First-principles data

Q: What does DFT (r2SCAN) give for trigonal Sn2NbSc3C2 (P3m1, No. 156)?
A: The Sc 3d PDOS per atom integrated over occupied states is 1.8, the Sc 3d-band center vs. E_F (occupied states) is -2.40 eV, the Nb 4d PDOS per atom integrated over occupied states is 4.0, the Nb 4d-band center vs. E_F (occupied states) is -3.08 eV, the Sn 5s PDOS per atom integrated over occupied states is 1.5 and the Sn 5s-band center vs. E_F (occupied states) is -7.40 eV.

Q: What does r²SCAN+rVV10 give for rhombohedral Lu2CBr2 (R-3m, No. 166)?
A: The Lu 5d PDOS per atom integrated over occupied states is 1.9, the Lu 4f PDOS per atom integrated over occupied states is 14, the VBM-referenced center of mass of the occupied Lu 4f partial DOS is -3.57 eV, the C 2p PDOS per atom integrated over occupied states is 3.5, the VBM-referenced center of mass of the occupied C 2p partial DOS is -0.91 eV and the Br 4p PDOS per atom integrated over occupied states is 5.3.

Q: What does DFT (r2SCAN) give for hexagonal Zn3Au2CuHf3 (P-62m, No. 189)?
A: The N(E_F) is 0.26 per eV per atom.

Task: estimate the DFT (r2SCAN) result for the 121Sb Mössbauer spectrum of LiSbP4O12 (C2/c).
Answer: isomer shift (IS) at the Sb site relative to InSb -11.60 mm/s, Sb quadrupole coupling constant 3.43 mm/s, antimony electric field gradient (V_zz) -7.83 ×10²¹ V/m² and Sb quadrupolar asymmetry parameter η_Q 0.73